First-principles data

Calculations on V_Ga near the Al2SiO5/GaN(0001) interface (Al2SiO5/GaN interface 1, gallium-polar (0001) orientation of the GaN, 3.5 Å into the GaN) with HISS (remark: one site in one model; the same calculation in HSE06 missed its lab check) yield an Et − Ev (-2/-3), GaN of 2.90 eV.
With HSE, we obtain for V_Ga close to the coherent Al0.25Ga0.75N/GaN(0001) heterointerface, Al0.25Ga0.75N strained to GaN (d = 6.1 Å into Al0.25Ga0.75N from interface 2, (000-1) N-face of GaN abutting Al0.25Ga0.75N, NN: 4 N) (remark: one site in one model; this method missed its lab check) an Et − Ev (0/-1), GaN of 1.32 eV, a (0/-1) charge transition level below the CBM of GaN of 1.89 eV, an Et − Ev (0/-1), Al0.25Ga0.75N of 1.58 eV, a (0/-1) charge transition level below the CBM of Al0.25Ga0.75N of 2.13 eV, an Et − Ev (-1/-2), GaN of 1.67 eV and a (-1/-2) charge transition level below the CBM of GaN of 1.55 eV.
Calculations on an Al vacancy near the interface of pseudomorphic Al0.5Ga0.5N on GaN(0001) (Ga-polar (0001) GaN/Al0.5Ga0.5N interface 1, 1.6 Å into the Al0.5Ga0.5N, site with 4 N bonds) with HSE (remark: one site in one model; the defect moves or rebonds away from this site; this method missed its lab check) yield an Et − Ev (+3/0), GaN of 0.87 eV, a (+3/0) charge transition level below the CBM of GaN of 2.35 eV, an Et − Ev (+3/0), Al0.5Ga0.5N of 1.19 eV and a (+3/0) charge transition level below the CBM of Al0.5Ga0.5N of 2.96 eV.
With TASK, we obtain for oxygen vacancy (V_O) in the vicinity of the Al2O3/GaN(0001) interface (N-face (000-1) GaN/a-Al2O3 interface 2, 1.1 Å into the Al2O3) (remark: one site in one model; a nearby site is lower; a lower state of another sort isn't counted; a lower structure may be missing; the same calculation in HSE06 missed its lab check) an Et − Ev (+2/+1), GaN of 0.59 eV.
With HSE, we obtain for a Ga DB (3 N back-bonds) with Mg on the Ga site, Si3N4 on polar GaN, near-interface (Si3N4/GaN interface 1, gallium-polar (0001) orientation of the GaN, 0.6 Å into the GaN) (remark: one site in one model; a metastable level; the defect moves or rebonds away from this site; this method missed its lab check) an Et − Ev (-1/-2), GaN of 2.91 eV.
Calculations on an N vacancy near the interface of SiO2 on polar GaN surfaces (SiO2/GaN interface 1, gallium-polar (0001) orientation of the GaN, 1.3 Å into the GaN) with HISS (remark: one site in one model; a metastable level in HSE06; the defect moves or rebonds away from this site; includes a wider rearrangement of the stack; a lower state of another sort isn't counted; its rebonding leaves an atom further out short of a bond; the same calculation in HSE06 missed its lab check) yield an Et − Ev (+3/+2), GaN of 2.43 eV.
Calculations on V_Ga near the HfO2/GaN(0001) interface (GaN side of interface 1, the Ga-face (0001) of GaN facing HfO2, 6.1 Å in, 4 N neighbours) with HSE (remark: one site in one model; this method missed its lab check) yield an Et − Ev (0/-1), GaN of 1.34 eV, a (0/-1) charge transition level below the CBM of GaN of 1.87 eV, an ε(0/-1) − E_VBM, a-HfO2 of 2.46 eV and a conduction band minimum of amorphous HfO2 minus the (0/-1) charge transition level of 3.09 eV.